First-principles data

Calculations on interstitial B in IrO2 in P42/mnm (most stable site, B next to 4 O, B taken from α-rhombohedral B) with r2SCAN meta-GGA (remark: not checked against measurements) yield a solution energy (without zero-point energy) of -0.57 eV.

Calculations on Ti diffusion along the Σ7 (321)[-111] symmetric tilt grain boundary in fcc Al with r2SCAN meta-GGA (remark: this method missed its lab check; metastable, as the host can rebuild around the defect) yield an energy of the pair of substitutional Ti and a vacancy on Al sites above the most stable state of Ti there of 0.30 eV.

With PBEsol on r2SCAN geometries, we obtain for Ag_i migration in TiSi (titanium monosilicide) in Pnma (axes b < c < a) (remark: not checked against measurements) a migration barrier (along [010]) of 1.74 eV, a migration barrier (in all three dimensions) of 2.12 eV, a solution energy at the highest saddle (against bulk Ag) of 6.73 eV, an energy of the true interstitial above the lowest form, where it takes a host atom's site of 0.18 eV and a migration barrier as a true interstitial, never resting on a host atom's site of 1.56 eV.

With rev-vdW-DF2, we obtain for the band of the symmetric Ir-Al stretch of Al bonded to two C and three Ir (one mode per cell) at the reacting site before the step Cl* + AlMe2* → AlMe2Cl (earlier: AlMe2Cl monomer dissociates at its bond to Cl) on bare Ir(111) surface (1.0 nm² cell) a mean length of the stretching bonds of 2.486 Å.